Calculated properties

Compound; System; Functional; Remark; Result
bare monoclinic ZrO2(-111); F atom (bonded to Zr of the surface) of reacted SF4 (split into F3S (on O and Zr) and F (on Zr)), coverage 0.75 per nm²; r²SCAN on r²SCAN+rVV10 geometries; other products may be lower; "ground-state Bader charge of F -0.72 e; Bader charge of F with the core hole (hole charge included) 0.02 e; increase in the adsorbate's Bader electron population with the core hole (an overestimate of the charge transfer) 0.24"
aminated m-HfO2(001) (3.8 μ-NH2 nm⁻², 3.8 μ-OH nm⁻²); "F atom (bonded to Si; one of 2 alike) of intact adsorbed SiF4, surface concentration Γ = 0.95 nm⁻²"; r²SCAN on r²SCAN+rVV10 geometries; the surface is metastable, as it has a lower form; "ground-state Bader charge of F -0.85 e; Bader charge of F with the core hole (hole charge included) -0.02 e; increase in the adsorbate's Bader electron population with the core hole (an overestimate of the charge transfer) 0.12; difference between the highest and lowest initial-state F 1s shifts of like atoms 0.21 eV"